DFT results

Within GGA-PBEsol, the (100) facet of yttrium scandium indium nitride YSc₂InN₄ in No. 139 (9.3 Å thick film) is found to have a CBM depth below vacuum of 2.82 eV.

Within PBE0@PBE, an ultrathin sheet of Ga1 In1 S1 Se1 in No. 160 (2 ML) (remark: doubtful) is found to have a CBM depth below vacuum of 4.04 eV.

Within r²SCAN, a C1 La1 Lu1 O1(112̄0) slab in No. 160 (7.1 Å thick film) is found to have a CBM depth below vacuum of 1.82 eV.

The (100) surface of Pb2SSe in P4/nmm (6.4 Å film) was studied in r²SCAN, where its CBM depth below vacuum equals 3.86 eV.

A slab cut parallel to the (110) plane of tin(IV) oxide (SnO₂) (slab thickness of about 7 Å) was studied in TPSS, where its CBM depth below vacuum equals 5.16 eV.

an Al1 As2 In2 Sb1(010) slab in No. 44 (8.6 Å thick film) was studied in MS2, where its CBM depth below vacuum equals 3.96 eV.

An ultrathin sheet of ordered SnS₁.₅Se₀.₅ in No. 11 (2 ML) was studied in r²SCAN, where its CBM depth below vacuum equals 5.20 eV.

Within HSE06@PBE, a sheet of In4Ga2TeSe5 in Cm (2 layers) is found to have a CBM depth below vacuum of 4.28 eV.

An ultrathin sheet of diantimony triselenide (Sb₂Se₃) was studied in HSE06@PBE, where its CBM depth below vacuum equals 4.23 eV.

A (111) film of CaCl2 (about 8 Å thick, with Br for the outermost Cl) was studied in r²SCAN, where its CBM depth below vacuum equals 2.25 eV.

Within GGA-PBE, an ultrathin sheet of indium(II) telluride (InTe) in No. 160 (1-layer slab) is found to have a CBM depth below vacuum of 3.86 eV.

Within PBE+D3(BJ), an ultrathin sheet of ordered GaTe₀.₅Se₀.₅ in No. 186 (4 ML) (remark: doubtful) is found to have a CBM depth below vacuum of 3.86 eV.